First-principles data

According to LDA (VWN), LaY2BiSe4 [P4/mmm] (remark: doubtful: it includes the strain energy of another functional's geometry) has a mixing enthalpy with respect to Pm-3m LaY3Se4 and Pm-3m LaBi3Se4 of 52.70 meV atom⁻¹.